formula; case; functional; remark; min. d(F–W), adsorbate F to surface W [Å]
atomic F adsorbed on bare WC(0001), ending in W; 1.14 adsorbates per nm²; vdW-DF2; -; 2.27
F2 adsorbed on the clean W(110) surface; coverage 0.88 per nm², reacted: split into 2 × F (on W), 1 F-F bond opened; vdW-DF2; -; 2.18
atomic F adsorbed on bare tetragonal W2N(001), of the β-Mo2N type; 0.68 adsorbates per nm²; r²SCAN+rVV10; "the clean slab may have lower forms; the surface is metastable, as it has a lower form; a bond of the surface opens"; 1.93